Calculated properties

Formula	Symmetry	Case	Theory	Remark	Result	experiment
H3 Li2 Na1	P-3m1, trigonal	uniaxial strain ε = -2% along [11-20]	DFT (PBE)	-	volume 9.9 Å3/atom	-
Au1 Cs1 O1	Cmcm, orthorhombic	-	HSE06 hybrid DFT	-	calculated electronic band gap 2.47 eV	-
As6 Ga2 In3 Sc1	Cm, monoclinic	-	DFT (PBEsol)	-	formation energy from the elements -0.30 eV/atom	-
Al2 Ga1 N3	P3m1, trigonal	strained +3% in shear between [11-20] and [1-100]	DFT (PBEsol)	-	static dielectric constant κ 9.0	-
half-Heusler YNiBi	F-43m	+3% biaxial strain in the (001) plane, other dimensions held	PET-OMAD-S (machine-learned potential)	without LO-TO splitting	ω_max(Γ) 173 cm-1	-
Ba4 Cr1 O8 Ru1	P4/mmm, tetragonal	-	PBE+U	-	a 4.013 Å; c lattice constant 13.46 Å	-
monoclinic NiP2	C2/c, monoclinic	(100) in-plane biaxial strain of -1.6%	MACE-MPA-0+D3(BJ) (machine-learned potential)	-	energy difference ΔE with respect to the unstrained lattice 10.29 meV per atom; average in-plane stress (σxx + σyy)/2 (tensile > 0) -7.439 GPa	-
Ge2 Hf1 Si1	R3m, rhombohedral	-	DFT (PBEsol)	doubtful	electronic density of states near the Fermi level (within about 0.2 eV) 0.332 states/eV per atom	-
rhombohedral perovskite LaGaO3	-	+1.5% uniaxial deformation along [0001], cell otherwise fixed	r2SCAN+D4	doubtful	harmonic mean of the directional hole effective masses 1.644 m_0	-
Fe2 Ni1 Pt1	Pmmm, orthorhombic	-	PET-OMat-S (machine-learned potential)	-	formation energy from the elements -0.15 eV/atom	-
Al1 As1 Br1 Cu1	I2_12_12_1, orthorhombic	-	PET-OMAD-S (machine-learned potential)	without LO-TO splitting	ω_max(Γ) 415 cm-1	-
Co1 Ni1 Si4	R-3m, rhombohedral	-	DFT (PBE)	-	a 3.803 Å; c lattice constant 37.41 Å; density 4.889 g/cm³; mean NN distance 2.301 Å; shortest center-to-vertex distance in the Co coordination polyhedron 2.266 Å; d_max from Co to its first coordination shell 2.342 Å	-
Al2 As3 Ga1	I-4m2, tetragonal	(001) in-plane biaxial strain of +1%	GFN1-xTB (tight binding)	-	energy difference ΔE with respect to the unstrained lattice 1.052 meV per atom; average in-plane stress (σxx + σyy)/2 (tensile > 0) 0.737 GPa	-
Co1 Rh1 Ru1 Ta1	Pmmm, orthorhombic	-	DFT (PBEsol)	-	a 3.738 Å; lattice parameter b 3.770 Å; c lattice constant 3.811 Å; density 13.72 g/cm³; mean NN distance 2.655 Å; shortest center-to-vertex distance in the Ta coordination polyhedron 2.655 Å	-
NiV2S4	C2/m	+3.38% shear strain between [100] and [010]	r2SCAN meta-GGA	-	electronic density of states near the Fermi level (within about 0.2 eV) 0.698 states/eV per atom	-
Bi2 Ga1 In1 O6	P-6m2, hexagonal	-	r2SCAN meta-GGA	doubtful: it includes the strain energy of another functional's geometry	formation energy from the elements -1.56 eV/atom	-
Cd1 Mg1 O6 Sn2	R3, rhombohedral	(0001) in-plane biaxial strain of -2%	MACE-MPA-0 (machine-learned potential)	-	volume 12.2 Å3/atom	-
Al1 Ga5 N6	R3, rhombohedral	(0001) in-plane biaxial strain of -2.4%	GFN1-xTB (tight binding)	-	energy difference ΔE with respect to the unstrained lattice 10.35 meV per atom; average in-plane stress (σxx + σyy)/2 (tensile > 0) -5.574 GPa	-
Hf2GeSiTe8	Pmmm	-	r2SCAN meta-GGA	-	electronic density of states near the Fermi level (within about 0.4 eV) 0.540 states/eV per atom	-
Mn1 Te1	P6_3/mmc, hexagonal	-	r2SCAN meta-GGA	-	transverse wave speed cT in a polycrystalline solid 2.008 km s⁻¹; Debye temperature ΘD from the average sound velocity 229.8 K	Mn1 Te1 (hexagonal, P63/mmc): transverse speed of sound = 1.73 km/s (321 K, in 40 kOe magnetic field), Debye temperature = 160 K
Hf2 O6 Ti1	C222, orthorhombic	-	DFT (PBEsol)	doubtful	formation energy from the elements -3.20 eV/atom	-
In2 S1 Se1	P-6m2, hexagonal	-	PET-MAD-S 1.6+D3(BJ) (machine-learned potential)	without LO-TO splitting	ω_max(Γ) 285 cm-1	-
SnTe	P63/mmc	-	optB88-vdW	-	formation energy from the elements -0.25 eV/atom	SnTe (NaCl structure (B1), Fm-3m): formation enthalpy = -61.2 kJ/mol (298 K)
Ag1 Al1 Ni2	F-43m, cubic	-	DFT (PBEsol)	-	volume 12.7 Å3/atom	-